DFT results

single Co adatom on uncoated InP(110) by r²SCAN+rVV10 => distance to the nearest P atom (at the easiest hop's saddle) 2.31 Å, height above the clean surface's outermost atom (at the easiest hop's saddle) -0.43 Å, Bader charge (at the easiest hop's saddle) 0.32 e, magnitude of its Hirshfeld spin moment (at the easiest hop's saddle) 1.64 μB